Simulation summary

When a Lu-on-Ag substitution in chalcopyrite AgAlTe2 (1 in 10) is calculated with r²SCAN (remark: doubtful), the total magnetic moment per cell is 1.749 μ_B and the maximum local spin moment is 0.401 μ_B.
When O substituting for N (site 1 of 2) in Ba2CN2BrI [Cm] (1 in 8) is calculated with sX-LDA (remark: doubtful), the total magnetic moment per cell is 0.500 μ_B and the maximum local spin moment is 0.017 μ_B.
When an Ag-on-Zn substitution in Hg4ZnSe5 [I-4m2, no. 119] (1 in 5) is calculated with PBEsol (remark: doubtful), the total magnetic moment per cell is 0.394 μ_B and the maximum local spin moment is 0.046 μ_B.
When In substituting for Ge (6-fold site) in SrGe2O5 [C2/c] (1 in 8) is calculated with PBE0, the total magnetic moment per cell is 1 μ_B.
We ran PBEsol on a neutral Pb antisite on the Ru site in PbRu2O6 [P-31m, no. 162] (27-atom cell) (remark: doubtful) and found that its total magnetic moment per cell is 0.129 μ_B and its maximum local spin moment is 0.698 μ_B.
We ran PBEsol on an Au-on-Si substitution in 2H-SiC [P63mc, no. 186] (2.78% Au) (remark: doubtful: the moment doesn't fit the electron count, so bands are partly filled on this k-mesh) and found that its total magnetic moment per cell is 1.222 μ_B and its maximum local spin moment is 0.197 μ_B.
When a neutral Sc antisite on the Tl site in Na2ScTlCl6 [R3, no. 146] (40-atom cell) is calculated with PBEsol+SOC, the total magnetic moment per cell is 1.986 μ_B, the maximum local spin moment is 0.674 μ_B and the magnitude of the largest atomic orbital magnetic moment is 0.030 μ_B.
When a Mn-on-Co substitution (3-fold site) in Co2AgAl4 [R3m, no. 160] (1 in 8) is calculated with PBEsol (remark: doubtful), the total magnetic moment per cell is 5.723 μ_B.